{"compound": "Y(OH)F2·H2O", "space_group": "C2/m", "method": "DD-r2SCANH with spin-orbit coupling", "calculated energy band gap [eV]": 10.23}
{"compound": "GaLiRb2F6", "space_group": "Fm-3m", "method": "HSE06", "calculated energy band gap [eV]": 8.97}
{"compound": "ThSb2", "space_group": "P4/nmm", "method": "PBE", "calculated energy band gap [eV]": 0.00}
{"compound": "KMnPO4", "space_group": "R-3", "method": "r2SCAN+U", "calculated energy band gap [eV]": 4.05}
{"compound": "CsAsS2", "space_group": "Cc", "system": "start: r²SCAN", "method": "GW (G0W0@r2SCAN)", "calculated energy band gap [eV]": 4.25}
{"compound": "AlICl2", "space_group": "C2/m", "method": "HSE06", "calculated energy band gap [eV]": 4.85}
{"compound": "V2Nb2O7F5", "space_group": "Cm", "method": "r2SCAN+rVV10", "calculated energy band gap [eV]": 1.76}
{"compound": "AlLiSiS4", "space_group": "I222", "method": "HSEsol", "calculated energy band gap [eV]": 4.60}
{"compound": "CoTlRb2Cl6", "space_group": "Fm-3m", "system": "NM calculation", "method": "r2SCAN+rVV10", "calculated energy band gap [eV]": 1.53}
{"compound": "CuSiB6", "space_group": "Aea2", "method": "DD-r2SCANH with spin-orbit coupling", "calculated energy band gap [eV]": 1.63}
{"compound": "CdTl2F4", "space_group": "Pbam", "method": "HSE06", "calculated energy band gap [eV]": 3.18}
{"compound": "Cu4NiZr", "space_group": "F-43m", "method": "r2SCAN", "calculated energy band gap [eV]": 0.00}